DFT results

Crystal	Symmetry	Method	Density of states within about 0.4 eV of the Fermi energy [states/eV per atom]
tetragonal Mg2TaPd9	No. 123	r2SCAN+SOC	0.654